First-principles data

Crystal, Space group, Case, Method, Result
dolomite CaMg(CO3)2, R-3, "O vacancy, in the growth that favours it most", r2SCAN with HSE06 band edges, formation energy with Fermi level in mid gap 2.48 eV
BiSn3Se6, P21/m, "(001) surface, ending in Se over Sn", r2SCAN+rVV10, work function 5.5 eV